Task: estimate the DFT-PBE result for Al2GaInSc2N6 (space group No. 5).
Answer: calculated density 5.407 g cm⁻³, nearest-neighbor distance averaged over all atoms 2.105 Å, unit cell dimension a 5.397 Å, lattice parameter b 9.266 Å, cell parameter along the c axis 5.394 Å and conventional unit-cell parameter β 110.1 °